{"compound": "m-hafnium dioxide", "system": "carbon interstitial (C_i), charge +2, C1 symmetry", "method": "RPBE at r²SCAN's lattice", "average distance between the defect C atom and 2 neighboring O atoms [angstrom]": 1.331}